crystal & space group & system & functional & remark & result \\
\hline
monoclinic HfO2 & P21/c & La on Hf's site next to interstitial H, net spin 1 μB at charge -1 and 0 μB at charge -2, in a metastable form at charge -1 & r²SCAN & one charge is never the lowest (negative U); the host also self-traps holes; such energies were too low in their lab check & vertical photoluminescence energy for hole capture at charge -2 0.44 eV; E$_{opt}$ (vertical), hole photoionization to the valence band from charge -1 3.76 eV \\
cubic In$_2$O$_3$ & - & Bi replacing In, on In bonded to 6 O at 2.19 Å on average, magnetization 0 μB per cell at charge +2 and 1 μB per cell at charge +1, not the lowest-energy form at charge +2 & HISS & the host also self-traps holes; such values missed their lab check & vertical photoluminescence energy for hole capture at charge +1 1.09 eV \\
β-Si$_3$N$_4$ & - & nitrogen–silicon divacancy (V$_{\mathrm{N}}$–V$_{\mathrm{Si}}$), N site with Si coordination number 3 and average bond distance 1.73 Å, supercell moment 1 μB for charge -2, 0 μB for charge -3 & r²SCAN & one charge is never the lowest (negative U); such energies were too low in their lab check & vertical luminescence energy for conduction-band electron capture, initial defect charge -2 2.41 eV; vertical photoionization energy for electron emission from charge state -3 3.60 eV; vertical photoluminescence energy for hole capture at charge -3 1.39 eV; E$_{opt}$ (vertical), hole photoionization to the valence band from charge -2 2.58 eV \\
AlN & - & Si replacing N, spin-polarized, total moment 1 μB at charge state 0 and 0 μB at charge state -1 & HSE06 & such energies were too low in their lab check & vertical luminescence energy for conduction-band electron capture, initial defect charge 0 1.96 eV; vertical photoionization energy for electron emission from charge state -1 3.35 eV; vertical photoluminescence energy for hole capture at charge -1 2.25 eV; E$_{opt}$ (vertical), hole photoionization to the valence band from charge 0 3.63 eV \\
alpha-Al$_2$O$_3$ & R$\bar{3}$c & S replacing O, spin-polarized, total moment 1 μB at charge state +5 and 0 μB at charge state +4 & HISS & it has rearranged away from the named sites; an unsure charge correction; such values missed their lab check & vertical luminescence energy for conduction-band electron capture, initial defect charge +5 6.28 eV; E$_{opt}$ (vertical), hole photoionization to the valence band from charge +5 3.16 eV \\
Si & - & substitutional Te, spin-polarized, total moment 0 μB at charge state +2 and 1 μB at charge state +1 & HISS & such values missed their lab check & vertical luminescence energy for conduction-band electron capture, initial defect charge +2 0.38 eV; vertical photoionization energy for electron emission from charge state +1 0.44 eV; vertical photoluminescence energy for hole capture at charge +1 0.98 eV; E$_{opt}$ (vertical), hole photoionization to the valence band from charge +2 1.04 eV \\
wurtzite GaN & P63mc & interstitial Pt, net spin 1 μB at charge +1 and 0 μB at charge 0 & HSE06 & such energies were too low in their lab check & vertical luminescence energy for conduction-band electron capture, initial defect charge +1 1.38 eV; vertical photoionization energy for electron emission from charge state 0 2.63 eV; vertical photoluminescence energy for hole capture at charge 0 0.59 eV; E$_{opt}$ (vertical), hole photoionization to the valence band from charge +1 1.84 eV \\
4H-SiC & - & C self-interstitial, overall spin moment 2 μB when the defect charge is 0, 1 μB when it is -1, metastable arrangement when it is -1 & HISS & the spin is unsure; such values missed their lab check & vertical luminescence energy for conduction-band electron capture, initial defect charge 0 0.07 eV; vertical photoionization energy for electron emission from charge state -1 0.84 eV; vertical photoluminescence energy for hole capture at charge -1 2.84 eV; E$_{opt}$ (vertical), hole photoionization to the valence band from charge 0 3.61 eV \\
InGaZnO$_4$ & P2/m & Hg replacing Ga, ordered cations, spin moment of 0 μB in the +1 charge state and 1 μB in the 0 charge state & DD-r²SCAN & a lower electronic state was found; such values missed their lab check & vertical luminescence energy for conduction-band electron capture, initial defect charge +1 2.42 eV; vertical photoionization energy for electron emission from charge state 0 4.04 eV; E$_{opt}$ (vertical), hole photoionization to the valence band from charge +1 1.66 eV \\
beta-Ga$_2$O$_3$ & - & Ga monovacancy, on Ga bonded to 4 O at 1.84 Å on average, magnetization 2 μB per cell at charge -1 and 1 μB per cell at charge -2, not the lowest-energy form at charge -1 & DD-r²SCAN & one charge is never the lowest (negative U); such values missed their lab check & vertical luminescence energy for conduction-band electron capture, initial defect charge -1 1.76 eV; vertical photoionization energy for electron emission from charge state -2 4.57 eV \\
HfZrO$_4$ & Pc & Ga replacing Hf, overall spin moment 2 μB when the defect charge is +1, 1 μB when it is 0, metastable arrangement when it is 0 & r²SCAN & the same atoms are lower as another defect; one charge would lose its carrier to a band; such energies were too low in their lab check & vertical luminescence energy for conduction-band electron capture, initial defect charge +1 3.66 eV \\
GaP & - & O replacing P, spin-polarized, total moment 0 μB at charge state +1 and 1 μB at charge state 0 & HSE06 & this level is far from its measurements; such energies were too low in their lab check & vertical luminescence energy for conduction-band electron capture, initial defect charge +1 0.57 eV; vertical photoionization energy for electron emission from charge state 0 1.30 eV; vertical photoluminescence energy for hole capture at charge 0 0.95 eV; E$_{opt}$ (vertical), hole photoionization to the valence band from charge +1 1.69 eV \\
zinc-blende GaAs & F-43m & vacancy of Ga, net spin 2 μB at charge -1 and 1 μB at charge -2 & HISS & such values missed their lab check & vertical luminescence energy for conduction-band electron capture, initial defect charge -1 0.72 eV; vertical photoionization energy for electron emission from charge state -2 1.25 eV; vertical photoluminescence energy for hole capture at charge -2 0.47 eV; E$_{opt}$ (vertical), hole photoionization to the valence band from charge -1 1.00 eV \\
diamond-cubic Ge & Fd-3m & Rh on Ge's site, net spin 0 μB at charge +1 and 1 μB at charge 0 & DD-r²SCAN & such values missed their lab check & vertical luminescence energy for conduction-band electron capture, initial defect charge +1 0.42 eV; vertical photoionization energy for electron emission from charge state 0 0.56 eV; vertical photoluminescence energy for hole capture at charge 0 0.15 eV; E$_{opt}$ (vertical), hole photoionization to the valence band from charge +1 0.28 eV \\
zincblende SiGe & - & interstitial C, ordered alloy, total magnetic moment 0 μB for q = 0 and 1 μB for q = -1 & HSE06 & such energies were too low in their lab check & vertical luminescence energy for conduction-band electron capture, initial defect charge 0 0.17 eV; vertical photoionization energy for electron emission from charge state -1 0.39 eV; vertical photoluminescence energy for hole capture at charge -1 0.70 eV; E$_{opt}$ (vertical), hole photoionization to the valence band from charge 0 0.92 eV \\
α-quartz SiO2 & P3221 & Be on Si's site, net spin 1 μB at charge -1 and 0 μB at charge -2 & DD-r²SCAN & such values missed their lab check & vertical luminescence energy for conduction-band electron capture, initial defect charge -1 3.44 eV; vertical photoionization energy for electron emission from charge state -2 6.88 eV; vertical photoluminescence energy for hole capture at charge -2 3.70 eV; E$_{opt}$ (vertical), hole photoionization to the valence band from charge -1 7.14 eV \\